According to r2SCAN+rVV10, Sr4Bi2O in I4mm has a magnetic moment of 0.00 μB/atom. At the r2SCAN+rVV10 level, trigonal Zn2ReAs3O13 in P-3 shows an incompressibility of 101 GPa. At the r2SCAN level, orthorhombic K8Li4Ba3Ni3As6S6 in Pmma shows a volume per atom of 25.5 Å3/atom. According to r2SCAN+rVV10, against HSE06's band edges, a K_Ba center in rhombohedral Ba4Pt2HfTiO12 in R3m has a distance of the deepest charge transition level from the closer band edge of 0.53 eV and a dopant acceptor ionisation energy from the valence-band edge of 0.53 eV. According to r2SCAN, orthorhombic Na2CuAs in Cmcm has a calculated band gap Eg of 0.86 eV. At the r2SCAN+rVV10 level, orthorhombic Sc4SbAs3 in Pmm2 (spin polarisation off) shows a volume per atom of 22.0 Å3/atom. At the r2SCAN level, the (101) surface of ScZr2N3 in Pnma shows an E_surf of 1.87 J m-2. At the r2SCAN level, TiSi2N4 in P-3m1 shows a volume per atom of 10.4 Å3/atom. At the r2SCAN+rVV10 level, rhombohedral CsPa3O8 in R-3m shows a heat of formation of -3.64 eV/atom. According to r2SCAN, Pt2Al3 in P-3m1 has a mass per unit volume of 9.84 g/cm^3, an E_compound − E_competing phases of -58 meV atom⁻¹, an E_coh of 5.51 eV/atom and a N(EF) of 0.17 per eV per atom. Experiment gives Pt2Al3 (phase not stated) a density of 9.862 g/cm³ (phase stable below 1794 K, X-ray). At the DD-r2SCANH with spin-orbit coupling level, rhombohedral MgTiGe3O9 in R-3 shows a DD-r2SCANH minimum direct gap minus fundamental gap of 0.21 eV. At the r2SCAN level, the (02-27) rhombohedral Eu3Sc4O9 surface in R3 (remark: may be polar) shows an E_surf of 1.10 J m-2. According to r2SCAN, rhombohedral GaTaF6 in R-3 has a G of 8 GPa and a Young's modulus E of 22 GPa. According to r2SCAN, MgZnO2 in P4/nmm has a r2SCAN electronic dielectric constant of 3.81. At the r2SCAN level, the (101) monoclinic HfTi5N5 surface in C2/m shows an E_surf of 1.71 J m-2. At the r2SCAN level, tetragonal ReRuAlSi2 in I4mm shows a heat of formation of -0.60 eV/atom.